Relaxed structures from a DFT study of these cases:
- an O vacancy with added S near the interface of amorphous SiO2 on amorphous InGaZnO4
- an O vacancy near the interface of amorphous SiO2 on amorphous InGaZnO4

They can include metastable forms and reference structures, such as a clean host or a free molecule. Learned potentials proposed many of the starting structures, and made any amorphous part.

A periodic cell (Ga20In20O149SSi35Zn20), relaxed in r2SCAN:
245
Lattice="11 0 0 0 11 0 0 0 26.3236" pbc="T T T"
O 7.622 9.984 0.124
Si 9.307 10.061 0.092
O 9.785 0.528 0.42
O 6.772 1.932 0.364
Zn 8.885 2.14 0.516
Zn 0.448 5.795 0.548
O 1.501 7.509 0.49
O 4.66 3.741 0.556
Ga 6.304 0.195 0.68
O 2.138 2.533 0.716
O 2.114 10.469 0.756
In 5.405 5.815 0.909
O 9.547 6.046 0.967
O 6.662 7.47 1.151
O 9.948 9.023 1.191
Zn 3.017 3.871 1.943
Ga 0.757 8.674 1.942
In 8.619 7.529 1.998
O 9.112 3.236 2.095
In 1.872 0.978 2.152
O 1.077 4.782 2.194
O 6.23 10.982 2.472
O 4.297 5.376 2.652
Ga 10.725 3.627 2.838
O 2.327 8.296 2.959
O 10.69 7.457 3.133
Zn 5.047 9.537 3.119
O 0.686 10.305 3.115
O 6.03 2.905 3.184
O 3.52 10.825 3.189
Zn 7.867 2.471 3.289
O 0.5 2.055 3.355
O 3.172 2.506 3.417
Zn 3.547 6.958 3.591
O 8.099 8.616 3.736
Ga 5.591 4.579 3.789
O 7.079 5.673 3.841
In 4.963 1.263 3.897
Zn 0.744 5.987 3.877
Ga 2.24 9.802 4.094
Zn 7.463 10.408 4.083
O 5.064 7.998 4.213
O 8.594 0.979 4.297
O 10.354 4.54 4.479
In 10.711 0.602 4.667
O 2.365 6.154 4.941
Zn 6.803 7.409 4.876
In 9.877 8.263 4.9
O 5.724 10.607 4.975
Ga 2.59 2.234 5.167
In 8.437 5.013 5.335
O 1.851 0.567 5.358
O 4.796 4.662 5.453
O 7.264 3.297 5.617
O 2.745 9.015 5.691
O 10.905 9.797 5.79
O 4.333 1.969 5.903
O 8.531 6.999 5.936
Zn 4.867 9.149 6.009
O 0.178 6.997 6.119
O 1.895 3.592 6.233
Ga 3.153 5.003 6.238
O 10.305 1.899 6.342
Zn 10.936 3.733 6.285
In 8.173 1.627 6.424
Ga 1.914 7.534 6.454
Ga 5.609 3.514 6.739
S 8.08 10.23 6.792
O 6.068 7.763 6.929
In 1.996 10.482 7.215
O 9.464 4.755 7.269
O 3.144 6.444 7.406
Ga 4.539 0.938 7.604
O 6.175 1.811 7.622
Ga 10.077 6.547 7.558
O 4.238 10.123 7.622
Zn 10.153 9.66 7.662
O 6.52 4.887 7.754
O 4.003 3.967 7.917
Ga 7.466 8.402 7.952
O 2.778 1.284 8.141
Zn 5.199 6.458 8.103
O 1.544 8.583 8.129
Zn 10.482 1.659 8.398
O 9.246 7.978 8.402
O 8.584 2.263 8.461
Ga 2.476 3.04 8.52
O 0.336 10.943 8.487
Ga 7.947 4.055 8.642
O 0.638 3.216 8.829
O 0.454 6.046 8.763
Ga 6.782 1.449 9.425
In 2.27 6.982 9.409
O 4.346 7.601 9.519
O 6.872 9.004 9.598
O 5.035 0.682 9.705
Ga 10.799 4.623 9.709
In 4.787 9.581 9.732
Zn 4.943 4.179 9.916
O 8.965 4.927 9.931
O 6.687 3.252 9.964
Zn 0.964 9.682 10.029
O 3.236 3.03 10.291
O 3.417 5.58 10.604
O 6.211 5.921 10.574
O 7.698 0.641 10.79
O 2.862 10.106 10.753
In 8.379 9.575 10.914
O 10.321 10.313 10.877
In 3.207 1.111 11.008
O 1.365 8.008 11.095
Ga 7.909 5.789 11.271
Ga 4.75 6.715 11.346
O 9.785 2.491 11.42
O 0.533 4.952 11.365
Zn 2.371 4.244 11.546
O 8.936 7.264 11.685
Ga 10.6 0.877 11.847
In 7.756 2.574 11.84
O 1.303 1.58 11.961
O 4.766 8.487 12.051
O 5.722 2.453 12.352
In 0.145 6.893 12.368
Zn 10.532 3.832 12.636
O 7.68 4.559 12.633
In 2.704 8.919 12.74
O 7.587 9.46 12.841
O 3.615 1.077 13.094
O 4.56 5.691 13.102
O 9.935 0.043 13.426
O 2.188 6.851 13.396
O 2.446 4.15 13.481
Ga 5.761 9.175 13.537
Si 5.123 1.507 13.562
Zn 8.51 7.87 13.569
O 5.945 0.105 13.686
O 10.231 5.496 13.661
O 10.404 8.377 13.704
Zn 7.925 0.155 13.805
O 1.373 10.144 13.767
In 5.977 4.203 13.895
Si 3.109 5.605 13.916
In 1.905 2.024 13.994
O 8.221 2.06 14.033
O 10.854 2.666 14.143
Si 10.84 9.87 14.156
O 6.643 7.733 14.408
O 4.079 9.192 14.517
O 5.12 2.523 14.791
Si 9.47 2.529 14.988
Si 9.757 5.441 15.205
O 8.65 6.632 15.43
O 9.092 4.01 15.544
O 6.353 5.279 15.545
O 3.404 5.644 15.506
Si 6.995 6.711 15.637
O 10.369 10.009 15.719
O 2.103 2.007 15.974
O 0.044 5.68 16.133
Si 4.05 9.673 16.084
O 9.737 1.535 16.229
O 5.377 10.574 16.278
O 7.896 10.761 16.445
O 2.738 10.504 16.501
Si 9.505 10.995 16.661
Si 3.585 5.106 17.029
Si 2.464 0.989 17.139
O 4.385 3.726 17.062
O 6.645 7.392 17.055
O 4.213 8.441 17.103
Si 6.511 0.173 17.237
O 6.31 1.771 17.387
O 2.088 4.939 17.648
Si 0.578 5.514 17.637
Si 4.959 2.513 17.933
Si 5.254 7.488 17.888
O 3.785 1.4 18.005
O 4.452 6.096 17.983
O 1.258 0.913 18.213
O 9.907 10.755 18.196
O 0.568 7.008 18.272
O 10.576 4.558 18.482
O 6.48 10.517 18.716
Si 10.91 0.71 19.051
O 10.072 2.077 19.278
O 5.733 8.071 19.331
O 5.357 3.082 19.404
O 2.602 8.128 19.587
Si 1.161 7.395 19.711
Si 10.333 3.588 19.754
Si 5.877 9.6 19.899
O 4.353 9.972 20.325
O 3.116 3.991 20.417
O 0.263 0.044 20.47
O 0.169 8.406 20.491
O 1.361 6.039 20.554
O 0.649 3.532 20.677
Si 4.699 3.84 20.654
O 9.101 4.13 20.679
O 5.249 5.355 20.851
Si 3.333 8.839 20.856
Si 1.782 4.581 21.082
O 6.743 9.775 21.242
Si 0.607 9.731 21.331
O 4.043 7.662 21.731
O 2.182 9.598 21.699
O 4.961 2.995 22.005
Si 5.013 6.409 22.055
Si 8.815 3.973 22.265
O 6.485 6.963 22.376
O 7.543 3.02 22.511
O 1.938 4.727 22.677
O 10.83 9.811 22.722
O 8.905 8.028 22.836
Si 6.756 10.35 22.779
O 6.079 0.82 22.869
Si 6.11 2.42 22.978
O 10.167 3.441 22.971
O 8.52 5.407 23.024
O 8.335 10.591 23.116
Si 7.837 6.889 23.213
O 4.385 5.576 23.326
Si 9.439 9.458 23.417
O 6.085 9.334 23.815
Si 2.926 5.09 23.89
O 5.773 2.897 24.492
Si 10.581 3.464 24.542
O 2.366 6.384 24.703
O 0.746 2.374 24.796
O 2.968 3.736 24.796
O 7.546 6.936 24.815
O 9.716 9.387 24.999
O 3.013 0.965 25.1
O 10.914 4.953 25.136
O 2.859 9.107 25.061
O 9.14 3.195 25.28
Si 2.252 2.394 25.417
In 8.704 5.296 25.611
Si 2.732 7.607 25.711
In 6.163 8.475 25.652
Si 3.18 10.508 25.871
Si 5.963 3.23 26.061
O 4.281 7.295 26.214
O 6.874 4.579 26.281
O 4.795 10.353 26.307

A periodic cell (Ga20In20O149SSi35Zn20, charge +2), relaxed in r2SCAN:
245
Lattice="11 0 0 0 11 0 0 0 26.3236" pbc="T T T"
O 6.855 4.538 0.046
Si 9.261 10.088 0.099
O 7.563 9.988 0.188
O 4.542 10.303 0.326
O 6.65 1.899 0.367
O 9.729 0.545 0.479
Zn 8.8 2.141 0.511
O 4.582 3.79 0.548
Zn 0.47 5.778 0.489
O 1.518 7.476 0.542
Ga 6.197 0.17 0.689
O 2.021 2.538 0.689
O 1.865 10.409 0.815
In 5.389 5.817 0.915
O 9.588 5.997 1.018
O 6.714 7.428 1.142
O 9.946 9.043 1.171
Zn 2.981 3.905 1.89
Ga 0.819 8.801 1.861
In 8.686 7.521 1.974
In 1.746 1.06 2.145
O 9.103 3.266 2.06
O 1.084 4.811 2.184
Zn 4.436 9.511 2.432
O 6.007 10.905 2.485
O 4.308 5.49 2.683
Ga 10.676 3.727 2.83
O 2.528 8.527 2.828
O 5.991 2.958 3.125
O 10.806 7.584 3.153
O 0.584 10.31 3.227
O 3.386 10.997 3.244
O 3.131 2.563 3.318
Zn 7.851 2.638 3.313
O 0.477 2.16 3.446
Zn 3.587 7.086 3.637
O 8.088 8.553 3.724
Zn 7.389 10.344 3.737
Ga 5.57 4.608 3.779
Zn 0.787 6.038 3.806
In 4.949 1.296 3.856
O 7.041 5.754 3.938
O 8.498 0.944 4.071
O 5.002 8.415 4.059
Ga 2.178 9.923 4.144
O 10.233 4.757 4.398
Zn 6.613 7.512 4.649
In 10.548 0.656 4.653
O 2.369 6.273 4.919
In 9.876 8.303 4.892
Ga 2.386 2.221 4.993
O 6.195 10.982 5.25
O 1.632 0.548 5.431
O 4.793 4.721 5.434
O 7.302 3.32 5.507
In 8.337 5.131 5.499
O 4.087 1.821 5.737
O 2.696 9.11 5.698
Zn 4.999 9.408 5.836
O 9.85 10.063 5.91
O 1.769 3.665 5.964
In 7.736 1.321 6.064
Zn 10.839 3.816 6.063
O 10.095 2.033 6.192
Ga 3.086 4.975 6.185
O 8.546 7.147 6.202
O 0.198 7.218 6.173
Ga 1.978 7.59 6.471
O 6.054 7.866 6.707
Ga 5.675 3.717 6.758
O 9.526 4.817 7.291
In 2.211 10.55 7.299
Ga 4.592 1.109 7.411
O 3.137 6.451 7.376
O 6.102 2.085 7.515
O 4.388 10.264 7.521
Ga 10.168 6.646 7.618
O 3.965 4.056 7.719
O 6.707 5.011 7.689
Ga 7.598 8.146 7.682
Zn 10.119 9.921 7.846
Zn 5.153 6.469 7.948
Zn 10.954 1.86 7.972
O 1.686 8.645 8.183
O 2.986 1.368 8.349
O 0.532 0.087 8.367
S 8.393 0.724 8.378
O 9.339 8.186 8.426
O 9.053 2.238 8.592
Ga 8.028 4.001 8.639
Ga 2.732 3.167 8.714
O 0.443 6.118 8.849
O 0.891 3.322 8.861
O 7.025 9.121 9.208
In 2.309 7.012 9.434
O 4.507 7.533 9.448
In 4.875 9.511 9.612
Ga 10.868 4.605 9.765
O 5.154 0.531 9.949
O 9.007 4.904 9.937
Ga 6.804 1.204 10
O 6.975 3.072 9.951
Zn 1.068 9.656 10.014
O 3.513 3.076 10.439
O 2.95 10.019 10.64
O 10.319 10.26 10.581
Zn 5.331 3.848 10.707
O 3.321 5.709 10.681
O 6.2 5.692 10.701
In 8.527 9.216 10.753
In 3.211 1.04 10.901
O 1.401 8.031 11.154
O 7.983 0.67 11.299
Ga 7.96 5.741 11.303
Ga 4.761 6.658 11.35
O 10.018 2.616 11.419
O 0.641 4.95 11.376
Ga 10.536 0.834 11.596
Zn 2.504 4.273 11.624
O 8.996 7.215 11.607
O 1.321 1.333 11.843
In 8.057 2.742 12.033
O 4.8 8.406 12.037
O 5.845 2.448 12.184
In 0.271 6.824 12.418
O 7.554 9.271 12.608
In 2.764 8.889 12.745
Zn 0.009 3.755 12.8
O 7.672 4.651 12.761
O 3.697 1.088 12.969
O 4.551 5.596 13.115
O 9.984 10.956 13.198
Zn 7.97 0.121 13.295
Si 5.213 1.501 13.42
O 6.008 0.079 13.537
O 2.326 4.2 13.518
O 2.234 6.893 13.472
Ga 5.806 9.149 13.506
O 10.296 5.435 13.644
Zn 8.553 7.856 13.57
O 10.45 8.354 13.632
O 1.399 10.177 13.814
In 1.827 1.426 13.962
O 8.303 1.973 14.029
Si 3.093 5.583 13.963
In 6.002 4.275 14.065
Si 10.819 9.861 14.085
O 10.945 2.472 14.202
O 6.741 7.824 14.512
O 4.124 9.219 14.485
O 5.267 2.488 14.668
Si 9.526 2.442 15.011
Si 9.82 5.391 15.192
O 8.732 6.608 15.408
O 9.152 3.953 15.49
O 3.466 5.641 15.529
O 10.271 10.018 15.602
O 6.4 5.369 15.662
Si 7.101 6.779 15.727
O 2.281 1.865 15.847
O 0.11 5.612 16.117
Si 4.118 9.643 16.084
O 9.71 1.49 16.289
O 5.403 10.602 16.263
O 2.781 10.405 16.557
O 7.895 10.68 16.639
Si 9.486 10.938 16.687
O 4.419 3.702 17.025
O 4.337 8.379 17.047
Si 2.538 0.933 17.115
Si 3.642 5.103 17.055
O 6.787 7.414 17.172
Si 6.495 0.167 17.304
O 6.336 1.777 17.419
Si 0.608 5.465 17.641
O 2.145 4.965 17.679
Si 4.978 2.512 17.947
Si 5.341 7.466 17.926
O 3.824 1.379 18.007
O 4.548 6.065 18.003
O 1.297 0.97 18.141
O 10.053 10.643 18.16
O 0.492 6.952 18.282
O 10.631 4.452 18.443
O 6.336 10.55 18.797
Si 10.991 0.662 19.009
O 10.096 1.986 19.262
O 5.315 3.112 19.418
O 5.706 8.069 19.39
O 2.506 8.051 19.625
Si 10.359 3.501 19.723
Si 1.038 7.363 19.734
Si 5.764 9.601 19.962
O 0.405 0.021 20.422
O 3.112 4.153 20.433
O 4.223 9.914 20.366
O 0.058 8.407 20.488
O 9.095 4.041 20.609
O 1.175 6.02 20.615
O 0.664 3.468 20.674
Si 4.678 3.88 20.667
O 5.341 5.344 20.922
Si 3.239 8.752 20.895
Si 1.72 4.59 21.099
Si 0.558 9.71 21.33
O 6.591 9.775 21.338
O 3.98 7.588 21.758
O 2.093 9.456 21.793
O 4.869 3.001 22.014
Si 4.993 6.385 22.107
Si 8.767 3.946 22.185
O 7.469 3.035 22.472
O 6.407 7.027 22.527
O 1.874 4.717 22.703
O 10.716 9.903 22.678
O 8.854 8.06 22.837
O 5.978 0.858 22.932
O 10.094 3.408 22.941
O 8.501 5.413 22.875
Si 6.634 10.386 22.85
Si 6.04 2.459 22.975
Si 7.849 6.86 23.185
O 8.215 10.607 23.17
O 4.348 5.529 23.36
Si 9.36 9.503 23.403
Si 2.895 5.021 23.898
O 5.942 9.454 23.972
O 5.737 2.968 24.495
Si 10.502 3.417 24.502
O 0.657 2.315 24.759
O 2.922 3.637 24.765
O 2.36 6.279 24.803
O 7.63 6.866 24.816
O 9.643 9.433 24.995
O 10.852 4.895 25.134
O 2.77 9.064 25.117
O 2.897 0.882 25.178
O 9.06 3.158 25.255
Si 2.151 2.345 25.395
In 6.274 8.369 25.623
In 8.692 5.236 25.679
Si 2.731 7.55 25.741
Si 3.003 10.445 25.956
Si 5.891 3.237 26.071
O 4.297 7.317 26.235

A periodic cell (Ga20In20O149SSi35Zn20, charge +3, net moment 1 μB), relaxed in r2SCAN:
245
Lattice="11 0 0 0 11 0 0 0 26.3236" pbc="T T T"
O 6.886 4.507 0.049
Si 9.328 10.049 0.082
O 7.627 9.948 0.181
O 4.587 10.249 0.319
O 6.702 1.86 0.386
Zn 8.873 2.068 0.39
O 9.802 0.489 0.53
Zn 0.485 5.732 0.48
O 4.629 3.729 0.583
O 1.554 7.416 0.557
Ga 6.244 0.116 0.682
O 2.023 2.473 0.683
O 1.915 10.342 0.816
In 5.42 5.775 0.952
O 9.601 5.944 1.012
O 6.705 7.416 1.138
O 10.019 8.975 1.119
Zn 2.999 3.844 1.864
In 8.697 7.511 1.889
Ga 0.864 8.743 1.853
O 9.181 3.172 1.973
In 1.758 0.989 2.136
O 1.098 4.734 2.17
Zn 4.463 9.459 2.445
O 6.024 10.878 2.484
O 4.3 5.43 2.703
Ga 10.712 3.631 2.814
O 2.573 8.471 2.841
Zn 7.866 2.469 3.076
O 10.854 7.523 3.148
O 6.053 2.892 3.245
O 0.613 10.267 3.203
O 3.15 2.516 3.305
O 3.402 10.937 3.265
O 0.525 2.097 3.504
O 8.133 8.567 3.612
Zn 3.612 7.035 3.678
Zn 7.396 10.322 3.748
Ga 5.538 4.548 3.819
Zn 0.805 5.955 3.758
In 4.941 1.244 3.866
O 7.014 5.676 3.851
O 8.509 0.923 4.091
O 5.044 8.363 4.1
Ga 2.186 9.861 4.152
O 10.245 4.647 4.385
Zn 6.698 7.48 4.593
In 10.556 0.556 4.669
O 2.345 6.207 4.928
In 9.848 8.171 4.861
Ga 2.337 2.181 4.957
O 6.203 10.979 5.275
O 1.641 0.489 5.446
In 8.363 5.089 5.356
O 4.758 4.685 5.483
O 4.065 1.83 5.719
O 2.634 9.017 5.713
O 7.251 3.371 5.776
Zn 5.043 9.371 5.856
O 9.977 9.909 5.907
O 1.734 3.596 6.005
O 8.288 7.158 5.96
In 7.735 1.347 6.083
Zn 10.794 3.719 6.095
O 10.047 1.938 6.206
Ga 3.049 4.912 6.224
O 0.088 7.001 6.212
Ga 1.877 7.484 6.424
Ga 5.631 3.696 6.83
O 5.977 7.882 6.823
O 9.374 4.786 7.252
In 2.19 10.46 7.303
Ga 4.521 1.077 7.35
O 3.07 6.411 7.394
O 4.367 10.231 7.528
O 5.989 2.056 7.67
Ga 7.595 8.073 7.653
Zn 10.458 9.434 7.737
O 3.871 3.988 7.805
Ga 10.245 6.391 7.781
Zn 10.814 1.665 7.997
O 6.43 4.987 7.975
Zn 5.033 6.618 7.966
O 1.443 8.523 8.102
O 2.938 1.26 8.335
S 8.334 0.72 8.419
O 9.317 7.937 8.364
O 0.484 10.931 8.388
O 8.933 2.295 8.593
Ga 7.979 4.043 8.632
Ga 2.578 3.033 8.685
O 0.761 3.109 8.893
O 0.481 5.806 8.966
O 7.068 9.14 9.17
In 2.229 6.918 9.431
O 4.317 7.665 9.466
In 4.909 9.568 9.641
Zn 5.139 4.332 9.847
Ga 6.723 1.357 9.919
O 8.995 4.921 9.93
O 6.811 3.22 10.032
Ga 10.803 4.251 10.048
Zn 1.03 9.727 10.089
O 5.164 0.518 10.176
O 3.462 3.044 10.366
O 3.557 5.601 10.53
O 6.274 6.046 10.569
In 8.507 9.311 10.726
O 2.884 10.066 10.708
O 10.296 10.35 10.675
In 3.212 1.074 10.949
O 1.397 8.015 11.082
Ga 7.975 5.896 11.2
O 7.915 0.91 11.301
O 10.08 2.771 11.292
Ga 4.786 6.782 11.339
O 0.752 4.967 11.454
Ga 10.539 0.968 11.604
Zn 2.65 4.288 11.605
O 9.051 7.33 11.563
O 1.325 1.399 11.899
In 8.09 2.932 11.952
O 4.803 8.523 12.031
In 0.207 6.9 12.35
O 5.843 2.623 12.55
O 7.534 9.394 12.576
O 7.695 4.828 12.675
In 2.76 8.963 12.727
O 3.701 1.054 13.039
Zn 0.355 3.975 13.097
O 4.545 5.781 13.092
O 9.983 0.095 13.222
Zn 7.966 0.265 13.233
Si 5.174 1.474 13.548
O 2.397 4.313 13.513
O 2.21 6.996 13.453
Zn 8.527 7.951 13.533
Ga 5.804 9.21 13.525
O 10.409 8.441 13.579
O 6.043 0.129 13.698
O 10.319 5.549 13.677
O 1.366 10.201 13.823
O 8.32 2.132 13.947
In 6.01 4.42 13.884
In 1.78 1.355 13.997
Si 3.107 5.728 13.964
Si 10.77 9.93 14.07
O 10.97 2.532 14.226
O 6.749 7.861 14.466
O 4.113 9.266 14.501
O 5.196 2.616 14.722
Si 9.513 2.529 14.986
Si 9.822 5.486 15.22
O 8.724 6.682 15.435
O 9.175 4.034 15.493
O 3.481 5.725 15.527
O 6.399 5.389 15.563
O 10.226 10.059 15.585
Si 7.086 6.808 15.693
O 2.439 1.902 15.793
O 0.123 5.682 16.131
Si 4.085 9.665 16.11
O 9.64 1.532 16.236
O 5.361 10.63 16.317
O 2.752 10.445 16.578
O 7.863 10.699 16.659
Si 9.449 10.985 16.672
O 4.441 3.728 16.994
Si 3.648 5.128 17.038
Si 2.555 0.99 17.11
O 6.734 7.43 17.129
O 4.285 8.392 17.061
Si 6.476 0.187 17.342
O 6.316 1.802 17.414
O 2.153 4.947 17.645
Si 0.626 5.484 17.649
Si 5.311 7.488 17.927
O 1.248 1.1 18.036
O 3.81 1.436 18.042
Si 4.978 2.556 17.965
O 4.541 6.075 18.008
O 10.054 10.697 18.128
O 0.547 6.957 18.312
O 10.639 4.468 18.431
O 6.327 10.593 18.839
Si 0.001 0.713 18.97
O 10.083 2.009 19.274
O 5.332 3.177 19.415
O 5.707 8.094 19.377
Si 10.366 3.526 19.719
O 2.543 8.035 19.682
Si 1.065 7.367 19.773
Si 5.768 9.612 19.988
O 0.506 0.036 20.334
O 3.13 4.196 20.436
O 4.233 9.924 20.41
O 0.077 8.434 20.479
O 0.686 3.477 20.648
O 9.108 4.081 20.603
Si 4.694 3.926 20.681
O 1.168 6.033 20.674
O 5.358 5.387 20.943
Si 3.253 8.763 20.951
Si 1.731 4.593 21.114
Si 0.577 9.751 21.295
O 6.608 9.748 21.359
O 4.005 7.615 21.828
O 2.089 9.474 21.82
O 4.892 3.031 22.015
Si 8.787 3.958 22.178
Si 5.012 6.4 22.152
O 7.491 3.044 22.467
O 6.426 7.03 22.591
O 10.677 9.999 22.593
O 1.895 4.66 22.721
O 8.883 8.076 22.832
O 5.976 0.862 22.89
O 10.131 3.411 22.899
O 8.53 5.416 22.898
Si 6.626 10.385 22.863
Si 6.061 2.46 22.965
Si 7.89 6.872 23.205
O 8.197 10.611 23.212
O 4.364 5.51 23.38
Si 9.376 9.533 23.379
Si 2.917 4.973 23.913
O 5.918 9.479 23.998
O 5.773 2.93 24.504
Si 10.539 3.394 24.459
O 0.683 2.281 24.73
O 2.956 3.589 24.783
O 2.366 6.223 24.817
O 7.695 6.882 24.84
O 9.728 9.464 24.957
O 10.875 4.858 25.125
O 2.805 9.004 25.118
O 2.919 0.827 25.176
O 9.078 3.125 25.181
Si 2.17 2.29 25.387
In 6.264 8.339 25.61
In 8.717 5.198 25.653
Si 2.758 7.491 25.746
Si 3.045 10.389 25.948
Si 5.931 3.197 26.079
O 4.322 7.248 26.233

A periodic cell (Ga20In20O149SSi35Zn20, charge +4), relaxed in r2SCAN:
245
Lattice="11 0 0 0 11 0 0 0 26.3236" pbc="T T T"
Si 9.373 10.074 0.092
O 7.678 9.918 0.24
O 4.692 10.182 0.284
O 6.754 1.822 0.417
Zn 8.885 2.088 0.45
Zn 0.507 5.684 0.483
O 1.601 7.369 0.527
O 9.834 0.512 0.552
O 4.686 3.674 0.598
O 2.123 2.446 0.71
Ga 6.303 0.087 0.768
In 5.448 5.716 0.918
O 9.599 5.929 0.882
O 2.013 10.329 0.855
O 10.116 8.988 1.079
O 6.65 7.418 1.177
In 8.713 7.54 1.665
Ga 0.947 8.677 1.824
Zn 3.017 3.805 1.928
O 9.106 3.216 2.013
In 1.82 0.974 2.181
O 1.08 4.656 2.156
Zn 4.507 9.403 2.502
O 6.038 10.789 2.557
O 4.292 5.368 2.671
Ga 10.704 3.547 2.803
O 2.683 8.422 2.816
O 10.964 7.396 3.017
Zn 7.823 2.438 3.118
O 5.976 2.752 3.201
O 0.624 10.118 3.249
O 3.434 10.908 3.315
O 0.429 1.965 3.402
O 3.104 2.504 3.444
O 8.22 8.595 3.405
O 7.002 5.505 3.697
Zn 3.645 6.958 3.698
Ga 5.494 4.418 3.778
Zn 0.833 5.84 3.781
Zn 7.468 10.306 3.821
In 4.996 1.124 4.023
O 8.515 0.931 4.124
Zn 6.762 7.39 4.099
Ga 2.224 9.783 4.139
O 5.09 8.289 4.182
O 10.324 4.491 4.433
In 9.964 8.19 4.624
In 10.549 0.499 4.668
O 2.387 6.097 4.926
Ga 2.443 2.113 5.128
In 8.383 4.984 5.226
O 1.599 0.469 5.449
O 4.721 4.528 5.444
O 6.356 10.872 5.399
O 7.202 3.317 5.635
O 8.309 7.09 5.552
O 2.611 8.969 5.708
O 4.113 1.675 5.864
O 9.895 9.817 5.851
Zn 5.109 9.213 6.006
O 0.108 6.989 6.058
In 7.828 1.41 6.211
Zn 10.794 3.543 6.203
O 9.982 1.775 6.303
O 1.795 3.477 6.298
Ga 3.118 4.915 6.298
Ga 1.891 7.424 6.399
Ga 5.655 3.641 6.803
O 9.401 4.723 7.145
O 6.02 7.784 7.065
Ga 7.801 7.95 7.104
In 2.057 10.426 7.28
O 3.006 6.371 7.428
Ga 4.484 0.971 7.61
O 6.071 1.908 7.587
Ga 10.32 6.289 7.601
O 4.256 10.122 7.571
Zn 10.376 9.276 7.698
O 6.562 4.978 7.792
O 3.943 3.858 7.86
O 1.368 8.499 8.069
O 9.277 7.701 8.178
S 7.6 10.071 8.191
O 2.74 1.202 8.279
Zn 10.29 1.492 8.297
O 8.436 2.201 8.433
Ga 2.304 2.982 8.406
O 0.264 10.832 8.394
Zn 5.593 6.609 8.537
Ga 7.966 4.044 8.605
O 0.472 3.024 8.822
O 0.563 5.766 8.817
Ga 6.805 1.507 9.415
In 2.274 6.932 9.391
O 7.04 9.33 9.541
O 4.285 7.718 9.56
O 5.055 0.716 9.711
Zn 4.792 4.082 9.799
In 4.696 9.669 9.771
Ga 10.767 4.392 9.86
O 8.971 4.97 9.874
O 6.606 3.327 9.956
Zn 0.929 9.732 10.079
O 3.076 3.086 10.204
O 6.322 6.324 10.459
O 3.564 5.576 10.567
O 2.796 10.176 10.745
O 10.338 10.528 10.829
O 7.704 0.779 10.894
In 3.094 1.188 10.938
O 1.363 8.032 11.033
Ga 7.966 5.952 11.183
In 8.47 9.742 11.181
O 9.817 2.72 11.393
O 0.555 5.012 11.408
Ga 4.781 6.792 11.39
Zn 2.405 4.326 11.541
O 8.95 7.451 11.656
In 7.775 2.73 11.848
Ga 10.585 1.069 11.853
O 1.282 1.737 11.974
O 4.784 8.608 12.049
O 5.74 2.592 12.417
In 0.165 6.98 12.371
O 7.622 4.737 12.537
Zn 10.608 3.959 12.752
In 2.709 9.012 12.774
O 3.607 1.141 13.003
O 7.592 9.558 13.024
O 4.569 5.794 13.089
O 9.873 0.143 13.357
O 2.202 6.939 13.382
Si 5.08 1.571 13.538
O 2.454 4.237 13.469
Zn 8.521 7.906 13.641
O 10.408 8.501 13.646
Ga 5.74 9.237 13.604
O 5.914 0.2 13.735
O 10.191 5.636 13.672
O 1.35 10.293 13.698
In 5.984 4.326 13.871
Si 3.115 5.687 13.922
Zn 7.877 0.279 14.012
In 1.922 2.094 13.986
O 8.211 2.198 14.033
Si 10.82 9.999 14.107
O 10.854 2.722 14.18
O 6.587 7.714 14.371
O 4.054 9.246 14.538
O 5.003 2.651 14.729
Si 9.454 2.639 15.023
Si 9.759 5.563 15.239
O 8.637 6.751 15.444
O 9.096 4.126 15.55
O 3.447 5.686 15.497
O 6.405 5.29 15.56
Si 6.972 6.761 15.648
O 10.363 10.137 15.663
O 2.215 2.075 15.95
O 0.058 5.78 16.139
Si 4.022 9.697 16.127
O 9.685 1.626 16.248
O 5.378 10.558 16.309
O 7.885 10.818 16.397
O 2.724 10.561 16.511
Si 9.496 0.071 16.657
O 4.441 3.758 17.049
Si 3.589 5.118 17.023
O 6.584 7.448 17.04
O 4.145 8.454 17.128
Si 2.475 1.046 17.151
Si 6.508 0.178 17.264
O 6.297 1.778 17.376
O 2.086 4.909 17.595
Si 0.594 5.536 17.643
Si 5.208 7.513 17.91
O 3.78 1.458 18.029
Si 4.981 2.55 17.962
O 4.431 6.107 17.993
O 1.208 1.034 18.14
O 9.904 10.793 18.176
O 0.632 7.004 18.312
O 10.573 4.568 18.448
O 6.507 10.525 18.741
Si 10.9 0.758 19.038
O 10.034 2.099 19.284
O 5.717 8.082 19.338
O 5.389 3.126 19.418
Si 10.332 3.615 19.735
O 2.646 8.094 19.659
Si 1.188 7.391 19.766
Si 5.877 9.603 19.919
O 4.357 9.987 20.345
O 0.348 0.072 20.412
O 3.143 4.054 20.387
O 0.192 8.435 20.495
O 0.67 3.528 20.623
O 1.339 6.048 20.643
Si 4.718 3.892 20.663
O 9.114 4.173 20.674
O 5.287 5.398 20.875
Si 3.358 8.847 20.913
Si 1.79 4.568 21.08
O 6.723 9.716 21.285
Si 0.637 9.767 21.312
O 2.196 9.613 21.737
O 4.089 7.697 21.817
O 4.953 3.042 22.02
Si 5.033 6.416 22.106
Si 8.833 3.96 22.249
O 7.537 3.048 22.517
O 6.498 6.957 22.5
O 1.959 4.607 22.686
O 10.808 9.899 22.672
O 6.05 0.831 22.794
Si 6.727 10.366 22.787
O 10.187 3.373 22.917
O 8.928 8.047 22.857
Si 6.105 2.424 22.959
O 8.581 5.388 23.077
O 8.303 10.615 23.11
Si 7.899 6.88 23.245
O 4.394 5.533 23.344
Si 9.438 9.509 23.377
Si 2.958 4.967 23.884
O 6.054 9.439 23.922
O 5.79 2.811 24.513
Si 10.624 3.33 24.473
O 0.779 2.235 24.745
O 2.375 6.234 24.74
O 3.012 3.604 24.793
O 7.646 6.922 24.868
O 9.725 9.49 24.962
O 10.95 4.803 25.116
O 2.854 8.999 25.125
O 3.021 0.818 25.205
O 9.166 3.063 25.2
Si 2.266 2.282 25.41
In 8.736 5.157 25.521
In 6.2 8.374 25.625
Si 2.788 7.465 25.704
Si 3.123 10.373 25.965
Si 5.971 3.138 26.075
O 4.351 7.189 26.174
O 6.919 4.47 26.293
